DFT results

Q: What does HSE06 on r²SCAN geometries give for a Ga atom (bonded to 4 O; 3.98 Å from the defect) at an O vacancy holding one H (charge +1; as H on metal; the missing O was bonded to 1 In, 1 Ga and 1 Zn; nearest metals Ga at 1.8 Å, In at 2.1 Å, Zn at 2.3 Å, Ga at 3.1 Å and In at 3.7 Å) in amorphous In-Ga-Zn oxide (In:Ga:Zn = 3:2:1) (remark: such values missed their lab check; a learned potential made the glass)?
A: The quadrupole interaction constant C_Q of the ⁷¹Ga nucleus is -18.8 MHz.